Simulation summary

r2SCAN+rVV10 run on Li3Sr2Br7 [Cmc21] finished: Sr-site Vzz = 4.52 ×10²¹ V/m², EFG asymmetry parameter η at the Sr site = 0.65, magnitude of CQ(Sr) = 33.3 MHz, highest nuclear quadrupole resonance frequency of strontium = 5.36 MHz